Computed values

Formula, Case, Method, Remark, Molecular adsorption energy (negative if bound) [eV]
clean (100) surface of TiN, "(2,4-dimethylpentadienyl)(ethylcyclopentadienyl)ruthenium adsorbed on a full inhibitor layer of pyridine (bound by pyridine → C5H4N* + ½ H2; 4.5 per nm²), lateral cell area: 1.78 nm²", rev-vdW-DF2//r²SCAN+rVV10, not checked against measurements, -0.55